DFT results

Compound & Case & Theory & Remark & Initial-state contribution to the O 1s binding energy shift from the average over O atoms in the defect-free film [eV] & Defect-induced initial-state shift in the O 1s binding energy of the same atom [eV] \\
\hline
amorphous InGaZnO4 (cooled at 270 K/ps) & O atom (bonded to 1 In, 1 Ga and 1 Zn; 2.77 Å from the defect) at an O vacancy holding one H (charge +1; as H on metal; the missing O was bonded to 1 In, 1 Ga and 2 Zn; nearest metals Ga at 1.9 Å, Zn at 2.0 Å, In at 2.1 Å, Zn at 2.6 Å and Ga at 3.5 Å) & DFT-r2SCAN & not checked against measurements; a learned potential made the glass; without the cell's charged background, about 0.2 eV higher per unit of positive charge; with the core hole its sign may differ & -0.60 & -0.03 \\